Simulation summary

Within RPBE//r²SCAN+rVV10, the reaction NH2(surface) + HCl(g) → Cl(surface) + NH3(g) on AlN(0001) with 75% of the surface Al atoms terminated by NH2 and 25% by NH3, after replacement of 6.0 NH2/nm² with Cl (1.00 nm² cell) (remark: not checked against measurements; a rebuilt layer, which a real surface needn't reach; the polar slab has an unscreened field) is found to have a mean reaction energy (from zero up to this coverage) of -0.92 eV and a mean reaction energy (from 3.0 per nm² up to this coverage) of -0.90 eV.
Within DD-r²SCAN, a substitutional Bi impurity at the Si site in β-trisilicon tetranitride (in its lowest form at each charge) (remark: not checked against measurements) is found to have a relaxation volume (charge -2, Fermi level at the valence band top) of 11.6 Å³ and a relaxation volume (charge -2, Fermi level at the conduction band bottom) of 7.1 Å³.
a ligand-exchange intermediate for MoO2F2(g) + AlH3(g) → MoH(O)2F(g) + AlH2F(g) (singlet, whose only reacting bonds are the old Mo-F and the new Mo-H, off the path) was studied in PBE0-D3(BJ)//ωB97X-D3(BJ) (remark: not checked against measurements), where its enthalpy at 298 K relative to the separated reactants equals -110.5 kJ/mol.
Within ωB97X-D3(BJ), gaseous WF2(NH2)⁻ (triplet, anion of: amidodifluorotungsten) is found to have a W-F distance (center to ligand) of 1.924 Å, a W-N distance of 1.952 Å, a F-W-F angle of 118 degrees and a F-W-N angle of 121 degrees.